DFT results

[r2SCAN on r2SCAN+rVV10 geometries] low-cristobalite SiO2 (101) facet terminated by single silanols at 4.9/nm², intact adsorbed HfF4, surface coverage 0.61 nm⁻²: adsorbate-induced vacuum level shift relative to the adsorbate-free surface = 0.58 eV
[r2SCAN on r2SCAN+rVV10 geometries] hydroxylated α-Al2O3(0001) termination with 15.3 μ-OH/nm², intact adsorbed Si2Cl6, surface coverage 0.73 nm⁻² (remark: partly dissociated, with a bond stretched by over 18%; a bond of the surface opens): adsorbate-induced vacuum level shift relative to the adsorbate-free surface = 1.72 eV
[r2SCAN on r2SCAN+rVV10 geometries] bare (100)-oriented silicon surface with asymmetric dimers in a primitive (2×2) pattern, intact adsorbed pyridine, surface coverage 0.85 nm⁻²: adsorbate-induced vacuum level shift relative to the adsorbate-free surface = -1.37 eV
[r2SCAN on r2SCAN+rVV10 geometries] HfO2(-111) (monoclinic, hydroxylated, 2.3 terminal OH nm⁻² + 2.3 bridging OH nm⁻²), adsorbed product of the step O-H* + Ti(OiPr)4 → O-Ti(OiPr)3* + iPrOH, surface coverage 0.76 nm⁻² (remark: the product may have lower forms): adsorbate-induced vacuum level shift relative to the adsorbate-free surface = -0.77 eV
[r2SCAN on r2SCAN+rVV10 geometries] β-Si3N4(0001) surface with 6.0 NH2 and 6.0 NH groups per nm², adsorbed product of the step Hf-N-H* + BCl3 → Hf-N-BCl2* + HCl (earlier: HfCl4 binds at N-H and loses Cl as HCl, then NH3 replaces the grafted group's Cl with NH2, releasing HCl (three times)), surface coverage 0.67 nm⁻² (remark: the product may have lower forms): adsorbate-induced vacuum level shift relative to the adsorbate-free surface = 1.43 eV